When a sheet of Sn2SeS3 is calculated with PBE (remark: doubtful: the cell and its end members may not have kept one structure), the energy of mixing from SnSe2 and SnS2 as such sheets is 4.328 meV/atom.
When RbSrCl3 (P4/mbm, no. 127) is calculated with PBE+D3(BJ)+SOC (remark: doubtful: it includes the strain energy of another functional's geometry), the formation energy is -2.57 eV per atom.
When the (001) surface of diamond cubic Si (Fd-3m) (13.7 Å film, hydrogen-capped) is calculated with HSE06@PBE, the ionization energy is 5.26 eV.
When ScGaYAlN4 (Pm, no. 6) is calculated with r2SCAN, the calculated widest gap near the Fermi level is 2.234 eV and the calculated gap between filled and empty levels is 2.234 eV.
We ran PBE on the (10-10) surface of hcp Ag (P63/mmc) (7.4 Å film) and found that its density of states within about 0.2 eV of the Fermi level is 0.296 states/eV per atom.
When ordered In0.75Ga0.25Se (Cm, no. 8) is calculated with PBE+D3(BJ), the mean spacing of the layers is 8.207 Å.
When the δ-AuSn(10-10) surface (11.3 Å film) is calculated with PBE, the density of states within about 0.2 eV of the Fermi level is 0.537 states/eV per atom.
When Y2Lu2O3S3 (Pm) is calculated with PBEsol, the volume is 17.8 Å³ per atom.
We ran PBE on the KAgSiO3(001) surface (C2/c, no. 15) (5.0 Å film) and found that its electron affinity is 1.53 eV.
We ran LDA on Cu substituting for Ni in Zr2Ni (I4/mcm) (under +1.2% of biaxial strain in the (001) plane, 25% Cu) and found that its density of states within about 0.4 eV of the Fermi level is 1.069 states/eV per atom.
We ran LDA on caesium nickel chloride (P63/mmc, no. 194) and found that its magnetic moment is 0.40 μB per atom.
We ran HSE06@PBE on the (001) surface of wulfenite (PbMoO4) (I41/a) (6.2 Å film) and found that its calculated smallest direct gap is 4.622 eV.